Task: estimate the r2SCAN+rVV10 on rescaled rev-vdW-DF2 geometries result for Ta(110) with one top-layer Ta atom replaced by Co (remark: the same calculation in rev-vdW-DF2 missed its lab check on pure metals; a lower magnetic state may have been missed; reference state: a lower magnetic state may have been missed).
Answer: ΔE_seg (this site minus the equivalent site at 4.6 Å depth) -0.20 eV

Task: estimate the PBEsol (partly with r2SCAN force constants) + T-matrix and Boltzmann transport result for an iodine-for-carbon substitution (I_{C}) in 4H-carborundum (4H, hex. C site, net charge +3, 1E+20 defects/cc, excl. free-carrier scattering) (remark: the same calculation in r2SCAN missed its lab check on dopants that give free carriers; the defect's scattering is probably a little low; from a small supercell, whose images affect the defect strongly).
Answer: average rate of phonon scattering by defects at 2 THz 2.9 ns⁻¹, average rate of phonon scattering by defects at 3 THz 61 ns⁻¹, average rate of phonon scattering by defects at 4 THz 610 ns⁻¹, average rate of phonon scattering by defects at 6 THz 65 ns⁻¹, average rate of phonon scattering by defects at 8 THz 140 ns⁻¹ and average rate of phonon scattering by defects at 12 THz 140 ns⁻¹

Q: What does PBEsol + Boltzmann transport with a constant mean free path give for rhombohedral germanium triphosphide (R-3m, No. 166) (DFT-r2SCAN optimised crystal structure) (remark: the same calculation in r2SCAN missed its lab check)?
A: The weak-field ordinary Hall coefficient at 295 K with the magnetic field along the a axis is -2.03 ×10⁻¹⁰ m³/C, the low-field ordinary Hall coeff. (295 K, B ∥ c, n-type negative) is -2.56 ×10⁻¹⁰ m³/C and the ordinary Hall effect (OHE) coefficient averaged over orientations at 295 K (weak field, negative for electrons) is -2.20 ×10⁻¹⁰ m³/C.

Task: estimate the ωB97X-D3(BJ) result for gaseous MoCp(allyl)(CO)2⁺ (doublet, cation of: (allyl)dicarbonyl(cyclopentadienyl)molybdenum).
Answer: Hirshfeld spin population on the allyl ligand 0.08 and spin population per CO ligand (Hirshfeld) 0.09

Task: estimate the PBEsol on HSE06 geometries result for a nitrogen–vacancy defect pair (N_{O}–V_{Zn}) in wurtzite zinc monoxide (P63mc, No. 186) (charge 0, spin 1/2, about C1 symmetry, nucleus: Zn with 3 O at 1.96 to 1.99 Å and 1 N at 1.99 Å, 1.99 Å from the atom with the most spin) (remark: this charge is never the stable one).
Answer: local spin population from Voronoi analysis 0.018 electrons

Q: What does r2SCAN+rVV10 give for substitutional nitrogen at the O site in the 180° polarization domain wall lying on (010) in Pca2_1 Hf0.5Zr0.5O2 (with the tetragonal pattern kept and the polar layers in register, cations ordered in planes that alternate along c, at -2% biaxial strain across the polar axis, charge -1, defect at (0.25, 0.75, 0.25) of the non-polar parent's cell, 3-fold O site, one defect per 53 Å² of wall)?
A: The d_min(N) at the lowest-energy domain-wall site is 2.05 angstrom, the Bader charge of N at its most stable site at the domain wall is -1.74 e, the shortest N bond length in the preferred domain is 1.97 angstrom and the Bader charge on N in the energetically favoured domain is -1.66 e.

Task: estimate the r2SCAN+rVV10 result for one In adatom on free-standing monolayer 1T-PtSe2 with one Pt vacancy (at the transition state for crossing the sheet).
Answer: z (mid-plane of the sheet = 0) -0.69 angstrom, Bader charge of In 0.99 e, μ_In (Hirshfeld) 0.02 Bohr magnetons, M_tot 1 Bohr magnetons, minimum In–Se distance 2.47 angstrom and minimum In–Pt distance 2.54 angstrom

Task: estimate the one-shot HSE06 on r2SCAN+rVV10 orbitals and geometries result for a free-standing (101) slab of tetragonal (P42/nmc) HfO2 with 5 cation layers (hkl for a 3.6 × 3.6 × 5.2 Å cell, ε_biax = +3%, bare, symmetry enforced) (remark: not checked against measurements; keeps its phase only while its symmetry is held).
Answer: surface energy σ (mean of both faces, relative to the equally strained crystal) 1.44 J/m² and energy relative to the unstrained bulk monoclinic (P21/c) phase 614.7 meV per cation

Q: What does LAK + defect scattering theory give for a nickel-for-copper substitution (Ni_{Cu}) in monoclinic CuAl (C2/m, No. 12) (Cu site, Wyckoff position 4i, nearest neighbor Al at 2.49 Å, β = 125°) (remark: not checked against measurements)?
A: The isotropic average of the dilute-limit defect resistivity per at.% is 1.14 μΩ cm per at.%.

Q: What does r2SCAN give for a Ga atom (bonded to 4 O; 2.54 Å from the defect) at an O vacancy holding one H (charge +1; as H on metal; the missing O was bonded to 1 In and 3 Zn; nearest metals Zn at 1.9 Å, Zn at 2.3 Å, In at 2.6 Å, Zn at 2.9 Å and Ga at 3.2 Å) in amorphous InGaZnO4 (cooled at 270 K/ps) (remark: such values missed their lab check; a learned potential made the glass; includes a lasting rearrangement of the glass; the sign means little, as η is near 1)?
A: The ⁷¹Ga quadrupolar coupling constant C_Q is -18.0 MHz and the electric field gradient asymmetry parameter is 0.95.

Q: What does HSE06 on r2SCAN geometries give for an O atom (neighbours Ga at 1.81 Å (which has 4 O), Ga at 1.91 Å (4 O), In at 2.14 Å (5 O); 2.56 Å from the defect) at an O vacancy holding one H (charge +1; as H on metal; the missing O was bonded to 1 In and 2 Ga; nearest metals Ga at 1.9 Å, Ga at 2.0 Å, In at 2.3 Å, In at 3.3 Å and Ga at 3.5 Å) in amorphous In-Ga oxide (In:Ga = 1:2) (remark: such values missed their lab check; a learned potential made the glass)?
A: The nuclear quadrupole coupling constant C_Q of ¹⁷O is 6.49 MHz and the electric field gradient asymmetry parameter is 0.40.

Q: What does RPBE//r2SCAN+rVV10 give for the removal of one surface atom as SiCl2(g) on partially Cl-substituted Si(110):H (one H per top Si atom, 7.2 H nm⁻² exchanged for Cl) (simulation cell with a 1.25 nm² cross-section parallel to the surface) (remark: not checked against measurements; an upper bound)?
A: The removal energy at the easiest site found, with any ligands taken from the surface is 2.21 eV.

Task: estimate the binary-encounter-Bethe (BEB) theory on Hartree-Fock orbitals with an ωB97M-V threshold result for gaseous Hf(SiH3)4 (name: tetrakis(silyl)hafnium) (remark: not checked against measurements; Hartree-Fock's electronic state may differ from DFT's).
Answer: Maxwell-averaged electron ionisation rate coefficient ⟨σv⟩ at Te = 2 eV 1.1e-15 m³/s, Maxwell-averaged electron ionisation rate coefficient ⟨σv⟩ at Te = 3 eV 7.7e-15 m³/s, Maxwell-averaged electron ionisation rate coefficient ⟨σv⟩ at Te = 5 eV 4.4e-14 m³/s and Maxwell-averaged electron ionisation rate coefficient ⟨σv⟩ at Te = 10 eV 2e-13 m³/s

Q: What does r2SCAN-D4//ωB97X-D3(BJ) give for gaseous RuF(CO)⁺ (triplet, cation of: carbonylfluororuthenium) (remark: the singlet is spin-contaminated, so the true gap is probably about twice this; a ground state's spin is unsure)?
A: The electronic energy of the singlet state with respect to the triplet state is 0.30 eV.

Task: estimate the scalar-relativistic MP2 result for a neutral As atom interacting with a neutral Y atom in vacuum (lowest state found, E(AB) − E(A) − E(B)) (remark: not checked against measurements).
Answer: pair potential V(r) at r = 0.4 Å 3854.2 eV, pair potential V(r) at r = 0.45 Å 2757.1 eV, pair potential V(r) at r = 0.5 Å 2043.5 eV, pair potential V(r) at r = 0.6 Å 1112.0 eV, pair potential V(r) at r = 0.7 Å 626.0 eV and pair potential V(r) at r = 0.8 Å 379.2 eV

Q: What does vdW-DF2 give for HfCl4 adsorbed on the clean Ru(0001) surface (associative (non-dissociative) adsorption at 0.99 nm⁻²) (remark: the same calculation in r2SCAN+rVV10 missed its lab check)?
A: The Ead (negative values indicate attraction to the surface) is -1.42 eV.

Task: estimate the r2SCAN+rVV10 result for the ligand transfer F* + BBr3 → Br* + BFBr2, which hands Br to a top Si atom (originally bonded to 3 O and 1 F) on α-cristobalite SiO2(101) with an F coverage of 4.9 nm⁻² (simulation cell with a 1.63 nm² cross-section parallel to the surface).
Answer: length of the newly formed Br-Si bond in the product 2.17 angstrom

Task: estimate the scalar-relativistic r2SCAN result for a neutral Si atom interacting with a neutral Sb atom in vacuum (lowest state found, a positive value means Sb is the positive end of the dipole).
Answer: dipole moment at a separation of 0.25 Å 0.24 D, dipole moment at a separation of 0.3 Å -0.93 D, dipole moment at a separation of 0.35 Å -1.55 D, dipole moment at a separation of 0.45 Å -2.24 D, dipole moment at a separation of 0.5 Å -1.14 D and dipole moment at a separation of 0.6 Å 1.05 D

Task: estimate the PBEsol result for the jump of one solute Si atom into a neighboring Al vacancy in Al (Fm-3m) (2.83 Å jump with fractional vector 0, 0.5, 0.5) (remark: not checked against measurements).
Answer: migration barrier 0.55 eV

Q: What does ωB97X-D3(BJ) give for the transition state for CH3CH2OH + SiCl(OSiH3)3 → HCl + Si(OSiH3)3(OCH2CH3) in the gas phase (singlet path; second reactant: a molecular model of a chloride; surface modeled: silica)?
A: The modulus of the imaginary frequency ω‡ is 52 cm^-1 and the Hirshfeld charge of the first reactant fragment is 0.32 e.

Q: What does transition-state theory on r2SCAN+rVV10 give for the reaction Ru(EtCp)2 → C14H17Ru* + H* (by C-H scission; Ru(EtCp)2 = bis(ethylcyclopentadienyl)ruthenium) at a full inhibitor layer of 3-hexyne (bound by hexyne → C6H9* + ½ H2; 3.3 per nm²) on clean Mo(110) (1.54 nm² supercell, gas pressure 10 Pa) (remark: not checked against measurements; an unconfirmed saddle; assumes that the H is carried off; the inhibitors move aside, over an unknown barrier; with estimated vibrations)?
A: The log₁₀ of the net reaction rate per surface site (s⁻¹) at 150 °C, side reactions ignored is -13.9, the log₁₀ of the net reaction rate per surface site (s⁻¹) at 250 °C, side reactions ignored is -11.5 and the log₁₀ of the net reaction rate per surface site (s⁻¹) at 350 °C, side reactions ignored is -9.9.

Task: estimate the LAK on r2SCAN geometries result for a Zn atom (bonded to 4 O; 2.96 Å from the defect) at an O vacancy holding one H (charge -1; as H on metal; the missing O was bonded to 2 In and 2 Zn; nearest metals In at 1.7 Å, Zn at 1.9 Å, Zn at 2.0 Å, Zn at 2.6 Å and Zn at 3.3 Å) in amorphous In-Ga-Zn oxide (In:Ga:Zn = 1:1:2) (remark: such values missed their lab check; a learned potential made the glass; it may ionize in a larger cell; metals trap two of the electrons, and in HSE06 such forms are almost never as stable as charge +1; includes a lasting rearrangement of the glass).
Answer: C_Q(⁶⁷Zn) 20.1 MHz

Task: estimate the PBEsol result for PdAl (P213) (r2SCAN structure).
Answer: specific Sharvin conductance, (001) plane 0.404 ×10¹⁵ S/m², specific Sharvin conductance, (110) plane 0.392 ×10¹⁵ S/m² and specific Sharvin conductance, (111) plane 0.405 ×10¹⁵ S/m²

Q: What does RPBE//rev-vdW-DF2 give for the TiSi2(131) surface step SiCl2(ad) → SiCl(ad) + Cl(ad) (Strukturbericht C54, Si/Ti-terminated, cell edges a < b < c)?
A: The activation energy from the adsorbed reactant is 0.01 eV and the apparent activation energy relative to the gas-phase reactant is -2.52 eV.

Task: estimate the r2SCAN+rVV10 result for the reaction Ru(CO)3(tmm·H)* + H2 → Ru(CO)2(tmm·H)(H2)* + CO on OH-terminated a-Al2O3 (7.2 groups/nm²) following O–H* + Ru(tmm)(CO)3(g) → O–Ru(CO)3(tmm·H)* (cell footprint 1.11 nm²) (remark: one patch of a glass that a learned potential made; the precursor's own reaction is doubtful; the saddle covers only part of the step; the saddle may be that of another motion; the slab has a lower form).
Answer: Ru–H separation at the saddle point for the bond that forms 2.88 angstrom, dTS(Ru–C) of the bond cleaved in the reaction 4.48 angstrom, lower bound on the saddle-point imaginary frequency 144 cm^-1 and ZPE correction to the transition-state energy, relative to the separated reactants 0.00 eV

Q: What does r2SCAN give for an O atom (bonded to 1 In, 1 Ga and 1 Zn; 3.90 Å from the defect) at interstitial H (charge +1; as a hydroxyl; nearest metals Zn at 2.4 Å, Zn at 2.4 Å, In at 2.5 Å, Zn at 2.8 Å and In at 2.9 Å) in a-InGaZnO (In:Ga:Zn = 5:1:6) (remark: such values missed their lab check; a learned potential made the glass)?
A: The nuclear quadrupole coupling constant C_Q of ¹⁷O is 4.21 MHz and the electric field gradient asymmetry parameter is 0.44.

Task: estimate the ωB97M-V//ωB97X-D3(BJ) result for gaseous Ta(OH)4⁻ (anion of: tetrahydroxotantalum).
Answer: ground-state spin multiplicity (2S + 1) 1

Task: estimate the HSE06 result for a near-interfacial dangling bond on a C atom that replaces a top-layer Si and bonds to three other C atoms in SiO2-covered polar-face 4H-SiC (model 4) (0.9 Å into the 4H-SiC from interface 1, the Si face, (0001), of 4H-SiC against SiO2, total charge 0, reaction: C-H + HF → C-F + H2) (remark: one path at one site in one model; an end point may not be fully relaxed; not checked against measurements).
Answer: ΔE = E_final − E_initial 1.07 eV

Q: What does r2SCAN give for Ge (Fd-3m) with In on 0.463% of the Ge sites (2.0×10²⁰ cm⁻³) (periodic array of neutral dopants, at the undoped r2SCAN lattice, no spin-orbit coupling, conduction band edge taken at L) (remark: not checked against measurements)?
A: The Fermi energy measured down from the top of the valence band in the dopant-free host with as many holes and a uniform neutralizing background is 0.153 eV.

Task: estimate the r2SCAN-D4//ωB97X-D3(BJ) result for the gas-phase ion-pair formation e⁻ + HfCp(NH2)2 → Hf(NH2)2⁺ + Cp⁻ + e⁻ (remark: not checked against measurements).
Answer: thermochemical reaction threshold ΔE(0 K) 8.79 eV

Q: What does transition-state theory on PBEsol give for a single molybdenum adatom on the (111) surface of iridium with quarter-monolayer iodine coverage (remark: not checked against measurements; the adatom is metastable, as it's lower once it enters or rearranges the surface; the added element's arrangement is assumed; the prefactor is assumed, and may be tenfold off)?
A: The single-path hopping rate in the most favourable direction at 25 °C is 1000 s⁻¹, the single-path hopping rate in the most favourable direction at 100 °C is 120000 s⁻¹, the single-path hopping rate in the most favourable direction at 250 °C is 2.9e+07 s⁻¹ and the single-path hopping rate in the most favourable direction at 400 °C is 6.5e+08 s⁻¹.

Task: estimate the r2SCAN result for interstitial Ta in wurtzite AlN (P63mc) (remark: this charge state isn't settled).
Answer: net atomic charge of Ta from Bader analysis, defect charge state +2 1.15 e and net atomic charge of Ta from Bader analysis, defect charge state +1 0.49 e